First-principles data

Q: What does DFT-PBE give for the (110) facet of tantala (Ta₂O₅) (Cmmm, No. 65) (slab thickness = 11.1 Å)?
A: The electron affinity is 4.15 eV.
When Ta2O5 (phase not stated) is measured, the electron affinity is 3.3 eV.

Q: What does DFT-PBEsol give for the (010) facet of calcium magnesium silicide (CaMgSi) (Pnma, No. 62) (slab thickness = 6.6 Å)?
A: The electron affinity is 3.67 eV.

Q: What does DFT-PBE give for the (11-20) surface of InAlPSb (R3m) (4.3 Å film)?
A: The electron affinity is 3.63 eV.

Task: estimate the DFT (LDA) result for a nanosheet of AsSbSe₂Te (R3m, No. 160) (2 layers thick) (remark: doubtful).
Answer: electron affinity 4.92 eV